Computed values

Formula & Case & Functional & Remark & Result \\
\hline
amorphous In-Ga-Zn-O (In:Ga:Zn = 10:1:1) & O atom (bonded to 2 Ga and 1 Zn; 2.84 Å from the defect) at an O vacancy holding two H (charge 0; as two H on metals; the missing O was bonded to 2 In, 1 Ga and 1 Zn; nearest metals Ga at 2.2 Å, Zn at 2.2 Å, In at 2.2 Å, In at 2.3 Å and In at 3.6 Å) & r2SCAN & such values missed their lab check; a learned potential made the glass & ¹⁷O quadrupolar coupling constant C_Q 4.39 MHz; η$_{Q}$ 0.33 \\
amorphous Ga2O3 & O atom (bonded to 3 Ga; 3.67 Å from the defect) at an O vacancy holding one H (charge -1; as H on metal; the missing O was bonded to 3 Ga; nearest metals Ga at 1.8 Å, Ga at 1.9 Å, Ga at 2.4 Å, Ga at 3.3 Å and Ga at 3.6 Å) & HSE06 on r²SCAN geometries & such values missed their lab check; a learned potential made the glass; metals trap two of the electrons, and in HSE06 such forms are almost never as stable as charge +1 & ¹⁷O quadrupolar coupling constant C_Q 4.24 MHz \\
amorphous oxide of In and Ga in the atomic ratio 1:2 & O atom (neighbours Ga at 1.84 Å (which has 4 O), Ga at 1.86 Å (5 O), In at 2.40 Å (6 O); 2.36 Å from the defect) at interstitial H (charge -1; as H on metal; nearest metals Ga at 1.5 Å, Ga at 2.2 Å, Ga at 2.8 Å, Ga at 3.1 Å and Ga at 3.7 Å) & HSE06 on r²SCAN geometries & such values missed their lab check; a learned potential made the glass; usually not the lowest form at this charge; includes a lasting rearrangement of the glass & ¹⁷O quadrupolar coupling constant C_Q -6.01 MHz; η$_{Q}$ 0.40 \\
amorphous In-Ga-Zn oxide (In:Ga:Zn = 2:2:1) & O atom (bonded to 1 In, 2 Ga and 1 Zn; 3.21 Å from the defect) at interstitial H (charge -1; as a hydroxyl; nearest metals Ga at 2.4 Å, In at 2.6 Å, In at 2.7 Å, In at 3.2 Å and In at 3.2 Å) & HSE06 on r²SCAN geometries & such values missed their lab check; a learned potential made the glass; metals trap two of the electrons, and in HSE06 such forms are almost never as stable as charge +1; includes a lasting rearrangement of the glass & ¹⁷O quadrupolar coupling constant C_Q -3.01 MHz \\
InGaZnO$_{4}$ (amorphous, low density, 5.24 g/cm³) & O atom (bonded to 2 Ga and 1 Zn; 3.22 Å from the defect) at an O vacancy (charge 0; the missing O was bonded to 1 Ga and 2 Zn; nearest metals Zn at 1.4 Å, Zn at 1.6 Å, Ga at 1.6 Å, Zn at 3.5 Å and Ga at 3.6 Å) & HSE06 on r²SCAN geometries & such values missed their lab check; a learned potential made the glass & ¹⁷O quadrupolar coupling constant C_Q 3.80 MHz \\
amorphous In-Ga-Zn-O (In:Ga:Zn = 1:1:4) & O atom (bonded to 3 In and 1 Zn at 2.05 to 2.16 Å), non-defective cell, melt-quench realization 4 & LAK on r²SCAN geometries & such values missed their lab check; a learned potential made the glass & ¹⁷O quadrupolar coupling constant C_Q 2.24 MHz \\
amorphous In-Ga-Zn-O (In:Ga:Zn = 5:1:3) & O atom (bonded to 3 In and 1 Zn; 3.35 Å from the defect) at interstitial H (charge +1; as a hydroxyl; nearest metals In at 2.6 Å, Zn at 2.6 Å, In at 2.6 Å, In at 2.6 Å and In at 2.7 Å) & LAK on r²SCAN geometries & such values missed their lab check; a learned potential made the glass; the sign means little, as η is near 1 & ¹⁷O quadrupolar coupling constant C_Q -1.34 MHz \\
amorphous In-Ga-Zn-O (In:Ga:Zn = 4:1:1) & O atom (bonded to 4 In; 2.74 Å from the defect) at an O vacancy (charge 0; the missing O was bonded to 4 In; nearest metals In at 1.6 Å, In at 2.0 Å, In at 2.2 Å, In at 2.6 Å and Ga at 3.7 Å) & HSE06 on r²SCAN geometries & such values missed their lab check; a learned potential made the glass; it may ionize in a larger cell; the sign means little, as η is near 1 & ¹⁷O quadrupolar coupling constant C_Q -3.39 MHz \\
amorphous oxide of In and Zn in the atomic ratio 1:2 & O atom (bonded to 2 In and 2 Zn at 2.04 to 2.26 Å), non-defective cell, melt-quench realization 2 & r2SCAN & such values missed their lab check; a learned potential made the glass & ¹⁷O quadrupolar coupling constant C_Q -2.20 MHz; η$_{Q}$ 0.76 \\
amorphous In-Ga-Zn-O (In:Ga:Zn = 3:1:1) & O atom (bonded to 3 In and 1 Ga; 3.12 Å from the defect) at an O vacancy (charge 0; the missing O was bonded to 1 In and 2 Ga; nearest metals Ga at 1.6 Å, In at 1.7 Å, Ga at 2.4 Å, Zn at 2.6 Å and In at 3.4 Å) & LAK on r²SCAN geometries & such values missed their lab check; a learned potential made the glass & ¹⁷O quadrupolar coupling constant C_Q 3.34 MHz \\
amorphous oxide of In and Zn in the atomic ratio 5:1 & O atom (bonded to 3 In at 2.07 to 2.16 Å), non-defective cell, melt-quench realization 2 & HSE06 on r²SCAN geometries & such values missed their lab check; a learned potential made the glass & ¹⁷O quadrupolar coupling constant C_Q 6.39 MHz \\
amorphous In-Ga-Zn-O (In:Ga:Zn = 2:1:1) & O atom (bonded to 2 In and 1 Ga; 2.76 Å from the defect) at an O vacancy holding two H (charge +2; as one H on metal and a hydroxyl; the missing O was bonded to 2 Ga and 1 Zn; nearest metals Ga at 1.8 Å, Ga at 1.9 Å, Zn at 2.1 Å, Ga at 2.5 Å and Ga at 3.7 Å) & HSE06 on r²SCAN geometries & such values missed their lab check; a learned potential made the glass & ¹⁷O quadrupolar coupling constant C_Q 5.80 MHz \\
am-In$_{2}$O$_{3}$ & O atom (bonded to 4 In at 2.14 to 2.29 Å), non-defective cell, melt-quench realization 3 & r²SCAN with semicore states & such values missed their lab check; a learned potential made the glass & ¹⁷O quadrupolar coupling constant C_Q -1.93 MHz \\
amorphous In-Ga-Zn oxide (In:Ga:Zn = 3:1:2) & O atom (bonded to 3 In and 1 Zn at 2.13 to 2.20 Å), defect-free, quenched sample 7 & r2SCAN & such values missed their lab check; a learned potential made the glass; the sign means little, as η is near 1 & ¹⁷O quadrupolar coupling constant C_Q 1.24 MHz; η$_{Q}$ 0.94 \\
amorphous In-Ga-Zn-O (In:Ga:Zn = 3:2:1) & O atom (bonded to 2 In, 1 Ga and 1 Zn; 2.61 Å from the defect) at an O vacancy holding one H (charge -1; as H on metal; the missing O was bonded to 3 In and 1 Ga; nearest metals Ga at 2.0 Å, In at 2.3 Å, In at 2.3 Å, In at 2.8 Å and Zn at 3.5 Å) & HSE06 on r²SCAN geometries & such values missed their lab check; a learned potential made the glass; it may ionize in a larger cell; metals trap two of the electrons, and in HSE06 such forms are almost never as stable as charge +1; includes a lasting rearrangement of the glass & ¹⁷O quadrupolar coupling constant C_Q -3.19 MHz \\
amorphous In-Ga-Zn oxide (In:Ga:Zn = 5:1:6) & O atom (bonded to 4 In; 3.17 Å from the defect) at an O vacancy holding one H (charge +1; as H on metal; the missing O was bonded to 4 In; nearest metals In at 1.9 Å, In at 2.3 Å, In at 2.3 Å, In at 2.4 Å and In at 3.8 Å) & HSE06 on r²SCAN geometries & such values missed their lab check; a learned potential made the glass; the sign means little, as η is near 1 & ¹⁷O quadrupolar coupling constant C_Q -1.66 MHz \\
amorphous oxide of In and Zn in the atomic ratio 1:3 & O atom (bonded to 1 In and 3 Zn; to 1 In and 4 Zn without the defect; 3.40 Å from the defect) at interstitial H (charge +1; as a hydroxyl; nearest metals Zn at 2.3 Å, Zn at 2.3 Å, Zn at 2.5 Å, Zn at 2.5 Å and In at 2.6 Å) & HSE06 on r²SCAN geometries & such values missed their lab check; a learned potential made the glass & ¹⁷O quadrupolar coupling constant C_Q -2.45 MHz \\
amorphous In-Ga-Zn-O (In:Ga:Zn = 2:1:2) & O atom (bonded to 1 In, 1 Ga and 1 Zn; 2.89 Å from the defect) at an O vacancy (charge 0; the missing O was bonded to 1 In, 1 Ga and 2 Zn; nearest metals Zn at 1.6 Å, Ga at 1.8 Å, Zn at 1.8 Å, In at 2.9 Å and Zn at 3.4 Å) & r2SCAN & such values missed their lab check; a learned potential made the glass & ¹⁷O quadrupolar coupling constant C_Q 4.94 MHz; η$_{Q}$ 0.36 \\
amorphous In-Zn oxide (In:Zn = 1:5) & O atom (bonded to 1 In and 3 Zn; 2.95 Å from the defect) at an O vacancy holding one H (charge -1; as H on metal; the missing O was bonded to 4 Zn; nearest metals Zn at 1.8 Å, Zn at 1.9 Å, Zn at 2.2 Å, Zn at 2.8 Å and Zn at 3.4 Å) & LAK on r²SCAN geometries & such values missed their lab check; a learned potential made the glass; it may ionize in a larger cell; metals trap two of the electrons, and in HSE06 such forms are almost never as stable as charge +1 & ¹⁷O quadrupolar coupling constant C_Q -2.44 MHz \\
amorphous In-Ga-Zn oxide (In:Ga:Zn = 4:2:3) & O atom (bonded to 1 In and 2 Ga; 3.25 Å from the defect) at interstitial H (charge -1; as a hydroxyl; nearest metals Zn at 2.5 Å, In at 2.7 Å, In at 2.7 Å, In at 2.9 Å and Ga at 3.1 Å) & r2SCAN & such values missed their lab check; a learned potential made the glass; it may ionize in a larger cell; metals trap two of the electrons, and in HSE06 such forms are almost never as stable as charge +1 & ¹⁷O quadrupolar coupling constant C_Q 5.45 MHz; η$_{Q}$ 0.17 \\
amorphous In-Ga-Zn oxide (In:Ga:Zn = 1:4:1) & O atom (bonded to 2 Ga and 2 Zn at 1.88 to 2.07 Å), defect-free, quenched sample 2 & HSE06 on r²SCAN geometries & such values missed their lab check; a learned potential made the glass & ¹⁷O quadrupolar coupling constant C_Q -3.06 MHz \\
amorphous In-Ga oxide (In:Ga = 2:1) & O atom (bonded to 3 Ga; 3.63 Å from the defect) at an O vacancy (charge +2; the missing O was bonded to 3 In and 1 Ga; nearest metals Ga at 2.1 Å, In at 2.4 Å, In at 2.6 Å, Ga at 3.2 Å and In at 3.3 Å) & HSE06 on r²SCAN geometries & such values missed their lab check; a learned potential made the glass & ¹⁷O quadrupolar coupling constant C_Q 6.22 MHz \\
amorphous oxide of In and Ga in the atomic ratio 1:1 & O atom (bonded to 2 In and 1 Ga at 1.85 to 2.23 Å), non-defective cell, melt-quench realization 3 & HSE06 on r²SCAN geometries & such values missed their lab check; a learned potential made the glass & ¹⁷O quadrupolar coupling constant C_Q -4.51 MHz \\
amorphous In-Ga-Zn-O (In:Ga:Zn = 2:1:3) & O atom (of a hydroxyl; neighbours Zn at 1.97 Å (which has 4 O), Ga at 2.18 Å (5 O), In at 2.26 Å (6 O); H at 1.009 Å; 1.01 Å from the defect) at interstitial H (charge -1; as a hydroxyl; nearest metals Ga at 2.4 Å, Zn at 2.5 Å, Zn at 2.5 Å, In at 2.5 Å and Zn at 2.6 Å) & r2SCAN & such values missed their lab check; a learned potential made the glass; it may ionize in a larger cell; metals trap two of the electrons, and in HSE06 such forms are almost never as stable as charge +1; includes a lasting rearrangement of the glass & ¹⁷O quadrupolar coupling constant C_Q -3.64 MHz; η$_{Q}$ 0.58 \\